Simulation summary

* AlVO4 [Pnc2], neutral Al on the vanadium site (Al_{V}), pure-element reservoirs, 24-atom supercell: GGA-PBEsol formation energy 2.5 eV
* (0 1 0) Sc2In2GaN5 surface [Immm], 6.8 Å thin film: HSE06 ionization potential 4.6 eV
* (1 0 0) CoNi2Al4 surface [C2/m], 13.1 Å thin film: r²SCAN near-Fermi-level density of states (DOS, window half-width ≈ 0.2 eV) 0.351 states/eV per atom
* Ti5Mo3 [P4/mmm], (110) surface, 9.0 Å film: HSE06 workfunction 4.6 eV
* NaAg3ZrSe3S [R3m]: r²SCAN bulk elastic modulus 32 GPa
* Nb2VN3 [R32], neutral vanadium on the Nb site, supercell of 24 atoms: r²SCAN average nearest-neighbor outward relaxation at the defect site -0.035 angstrom, maximum host-atom displacement 0.037 angstrom
* Zn6GeO8 [Fm-3m]: rigid-ion Morse (force field) bulk elastic modulus 163 GPa
* Li2PdI6, two-dimensional (2D) nanosheet: HSE06 E_vac − E_CBM 5.3 eV